low-quartz SiO2 (0001) surface covered with geminal silanols at 9.7 OH groups per nm², etch step (*O)2SiF(OH) + HF(g) + NH3(g) → (*O)2SiF2 + H2O(g) + NH3(g) (HF replacing OH, with NH3 as the proton's relay), 1.44 nm² cell by transition-state theory on HSE06-D3(BJ)//r²SCAN+rVV10 with a CCSD(T) cluster correction (remark: r2SCAN+rVV10 missed its lab check on barriers; a higher saddle may lie on the way; a proton is already shared or passed in the adsorbed state; the products lie above the transition state; the saddle covers only a later part of the step; the saddle may be that of another motion; this method's largest rise lies between other states) => log10 k (k in s⁻¹, reaction from the adsorbed state, 25 °C) 3.8, log10 k (k in s⁻¹, reaction from the adsorbed state, 250 °C) 8.4, log10 k (k in s⁻¹, reaction from the adsorbed state, 600 °C) 10.9
hydroxylated α-Al2O3(0001) surface with 15.3 bridging OH groups per nm², C atom (in a molecule with no bond to the surface; bonded to 3 H and Si; one of 6 alike) of intact adsorbed SiMe3(NHSiMe3), coverage 0.73 per nm² by HSE06 ΔSCF on r²SCAN+rVV10 geometries (remark: not checked against measurements) => core-level C 1s binding-energy shift (relative to C bonded to 3 H and Si in gaseous SiMe3(NHSiMe3)) -1.13 eV
monoclinic HfO2 (#14), niobium incorporated on the hafnium sublattice complexed with a fluorine interstitial (Nb_Hf–F_i), charge +1, spin 1/2, about C1 symmetry, nucleus: Hf with 7 O at 2.06 to 2.22 Å, 2.18 Å from the atom with the most spin by DD-PBE0 on HSE06 geometries (remark: the isotropic part lacks core polarization) => ¹⁷⁷Hf isotropic hyperfine parameter a_iso -16.3 MHz, axial part (A∥ − A_iso)/2 of the ¹⁷⁷Hf hyperfine tensor -0.70 MHz